| crystal | theory | remark | result |
|---|---|---|---|
| ZnSiN2 (100) [Pna2_1] with a ZnCl2 (110) [Pna2_1] overlayer | r2SCAN+rVV10 with HSE06 band edges | - | valence band offset E_v(ZnCl2) − E_v(ZnSiN2) -1.53 eV; conduction band offset E_c(ZnCl2) − E_c(ZnSiN2) -0.840 eV |
| Fm-3m BaSe(100) on I4/mmm SrO2(001) | r2SCAN+rVV10 with HSE06 band edges | - | valence band offset E_v(BaSe) − E_v(SrO2) 1.28 eV; conduction band offset E_c(BaSe) − E_c(SrO2) -0.761 eV |
| Ca4As2O (001) [I4/mmm] with a Ca3PN (110) [Pm-3m] overlayer | r2SCAN+rVV10 with HSE06 band edges | - | valence band offset E_v(Ca3PN) − E_v(Ca4As2O) 0.439 eV; conduction band offset E_c(Ca3PN) − E_c(Ca4As2O) 0.197 eV |
| P63/mmc WSe2(0001) on R-3m MgAl2Se4(0001) | r2SCAN+rVV10 with HSE06 band edges | - | valence band offset E_v(WSe2) − E_v(MgAl2Se4) 0.249 eV; conduction band offset E_c(WSe2) − E_c(MgAl2Se4) -0.294 eV |
| R-3 CaMgC2O6(10-14) on P21 Te2O5(100) | r2SCAN+rVV10 with HSE06 band edges | - | valence band offset E_v(CaMgC2O6) − E_v(Te2O5) -0.158 eV; conduction band offset E_c(CaMgC2O6) − E_c(Te2O5) 3.71 eV |
| InGaO3 (10-10) [P6_3/mmc] with a MgBr2 (0001) [P-3m1] overlayer, lattice match 3 | r2SCAN+rVV10 with HSE06 band edges | - | valence band offset E_v(MgBr2) − E_v(InGaO3) -0.837 eV; conduction band offset E_c(MgBr2) − E_c(InGaO3) 1.33 eV |
| InGaN2 (100) [Pmc2_1] [wurtzite (11-20)] with a ZnS (110) [F-43m] overlayer | r2SCAN+rVV10 with HSE06 band edges | - | valence band offset E_v(ZnS) − E_v(InGaN2) -0.287 eV; conduction band offset E_c(ZnS) − E_c(InGaN2) 1.52 eV |
| InGaO3 (0001) [P6_3/mmc] with a RbF (100) [Fm-3m] overlayer | r2SCAN+rVV10 with HSE06 band edges | - | valence band offset E_v(RbF) − E_v(InGaO3) -0.547 eV; conduction band offset E_c(RbF) − E_c(InGaO3) 3.90 eV |
| Fm-3m NaF(100) on Pnma SrZnO2(101) | r2SCAN+rVV10 with HSE06 band edges | - | valence band offset E_v(NaF) − E_v(SrZnO2) -3.14 eV; conduction band offset E_c(NaF) − E_c(SrZnO2) 1.84 eV |
| P-3m1 CaZn2As2(0001) on P42/nmc ZrO2(101) | r2SCAN+rVV10 with HSE06 band edges | - | valence band offset E_v(CaZn2As2) − E_v(ZrO2) 4.04 eV; conduction band offset E_c(CaZn2As2) − E_c(ZrO2) -0.436 eV |
| InF3 (01-12) [R-3c] with a NiCl2 (0001) [R-3m] overlayer | r2SCAN+rVV10 with HSE06 band edges | - | valence band offset E_v(NiCl2) − E_v(InF3) 2.50 eV; conduction band offset E_c(NiCl2) − E_c(InF3) 0.300 eV |
| Fm-3m MgS(100) on R-3c LaAlO3(10-14) | r2SCAN+rVV10 with HSE06 band edges | - | valence band offset E_v(MgS) − E_v(LaAlO3) 1.87 eV; conduction band offset E_c(MgS) − E_c(LaAlO3) 0.466 eV |
| Fm-3m SrO(100) on Pm-3m Sr3BiN(110), fit 2 | r2SCAN+rVV10 with HSE06 band edges | - | valence band offset E_v(SrO) − E_v(Sr3BiN) -3.24 eV; conduction band offset E_c(SrO) − E_c(Sr3BiN) 0.814 eV |
| LuNbO4 (010) [C2/c] with a PbF2 (111) [Fm-3m] overlayer | r2SCAN+rVV10 with HSE06 band edges | - | valence band offset E_v(PbF2) − E_v(LuNbO4) 0.122 eV; conduction band offset E_c(PbF2) − E_c(LuNbO4) 0.347 eV |
| Bi2O2Se (103) [I4/mmm] with a RbLaS2 (10-11) [R-3m] overlayer | r2SCAN+rVV10 with HSE06 band edges | - | valence band offset E_v(RbLaS2) − E_v(Bi2O2Se) -0.634 eV; conduction band offset E_c(RbLaS2) − E_c(Bi2O2Se) 1.85 eV |
| P63mc CdS(0001)A on I222 Ag2BaSnSe4(010) | r2SCAN+rVV10 with HSE06 band edges | - | valence band offset E_v(CdS) − E_v(Ag2BaSnSe4) -1.95 eV; conduction band offset E_c(CdS) − E_c(Ag2BaSnSe4) -0.628 eV |
| ZnGa2S4 (100) [I-4] with a HfO2 (010) [Pbca] overlayer | r2SCAN+rVV10 with HSE06 band edges | - | valence band offset E_v(HfO2) − E_v(ZnGa2S4) -2.70 eV; conduction band offset E_c(HfO2) − E_c(ZnGa2S4) -0.261 eV |
| RbAgO (110) [I4/mmm] with a NaCl (100) [Fm-3m] overlayer | r2SCAN+rVV10 with HSE06 band edges | - | valence band offset E_v(NaCl) − E_v(RbAgO) -3.03 eV; conduction band offset E_c(NaCl) − E_c(RbAgO) 0.774 eV |
| Ca2ZnN2 (001) [I4/mmm] with a KI (100) [Fm-3m] overlayer | r2SCAN+rVV10 with HSE06 band edges | - | valence band offset E_v(KI) − E_v(Ca2ZnN2) -2.98 eV; conduction band offset E_c(KI) − E_c(Ca2ZnN2) 0.137 eV |
| BaTiO3 (010) [Amm2] with a Sb2Se3 (100) [Pnma] overlayer | r2SCAN+rVV10 with HSE06 band edges | - | valence band offset E_v(Sb2Se3) − E_v(BaTiO3) 1.50 eV; conduction band offset E_c(Sb2Se3) − E_c(BaTiO3) -0.674 eV |
| NaInS2 (10-14) [R-3m] with a TiO2 (112) [I4_1/amd] overlayer | r2SCAN+rVV10 with HSE06 band edges | - | valence band offset E_v(TiO2) − E_v(NaInS2) -1.85 eV; conduction band offset E_c(TiO2) − E_c(NaInS2) -1.06 eV |
| LaRhO3 (001) [Pnma] with a NaCl (110) [Fm-3m] overlayer, lattice match 2 | r2SCAN+rVV10 with HSE06 band edges | - | valence band offset E_v(NaCl) − E_v(LaRhO3) -3.67 eV; conduction band offset E_c(NaCl) − E_c(LaRhO3) 0.872 eV |
| F-43m AgI(110) on I41/amd HfSiO4(100), fit 2 | r2SCAN+rVV10 with HSE06 band edges | - | valence band offset E_v(AgI) − E_v(HfSiO4) 3.26 eV; conduction band offset E_c(AgI) − E_c(HfSiO4) -1.76 eV |
| MoS2 (0001) [P6_3/mmc] with a KZnF3 (100) [Pm-3m] overlayer | r2SCAN+rVV10 with HSE06 band edges | - | valence band offset E_v(KZnF3) − E_v(MoS2) -2.18 eV; conduction band offset E_c(KZnF3) − E_c(MoS2) 2.76 eV |
| CsPbBr3 (010) [Pnma] with a KF (100) [Fm-3m] overlayer | r2SCAN+rVV10 with HSE06 band edges | - | valence band offset E_v(KF) − E_v(CsPbBr3) -3.45 eV; conduction band offset E_c(KF) − E_c(CsPbBr3) 3.28 eV |
| P63mc AlN(10-10) on I4/mmm Ca4P2O(001) | r2SCAN+rVV10 with HSE06 band edges | - | valence band offset E_v(AlN) − E_v(Ca4P2O) -1.68 eV; conduction band offset E_c(AlN) − E_c(Ca4P2O) 1.92 eV |
| LaGaO3 (001) [Pnma] with a ZnS (110) [F-43m] overlayer | r2SCAN+rVV10 with HSE06 band edges | - | valence band offset E_v(ZnS) − E_v(LaGaO3) 1.87 eV; conduction band offset E_c(ZnS) − E_c(LaGaO3) -0.234 eV |
| Al2TiO5 (010) [Cmcm] with a MgCl2 (0001) [P-3m1] overlayer | r2SCAN+rVV10 with HSE06 band edges | - | valence band offset E_v(MgCl2) − E_v(Al2TiO5) -0.0587 eV; conduction band offset E_c(MgCl2) − E_c(Al2TiO5) 2.22 eV |
| TlSe (110) [I4/mcm] with a SrO (100) [Fm-3m] overlayer | r2SCAN+rVV10 with HSE06 band edges | - | valence band offset E_v(SrO) − E_v(TlSe) -1.27 eV; conduction band offset E_c(SrO) − E_c(TlSe) 2.98 eV |
| Fm-3m RbF(100) on Immm RbO(011), fit 2 | r2SCAN+rVV10 with HSE06 band edges | - | valence band offset E_v(RbF) − E_v(RbO) -4.37 eV; conduction band offset E_c(RbF) − E_c(RbO) -0.122 eV |
| Ho2O3 (110) [Ia-3] with a CaF2 (110) [Fm-3m] overlayer | r2SCAN+rVV10 with HSE06 band edges | 4f levels left out | valence band offset E_v(CaF2) − E_v(Ho2O3) -2.94 eV; conduction band offset E_c(CaF2) − E_c(Ho2O3) 1.01 eV |
| CdP2 (100) [Pna2_1] with a ZnSe (110) [F-43m] overlayer, lattice match 2 | r2SCAN+rVV10 with HSE06 band edges | - | valence band offset E_v(ZnSe) − E_v(CdP2) -0.893 eV; conduction band offset E_c(ZnSe) − E_c(CdP2) -0.668 eV |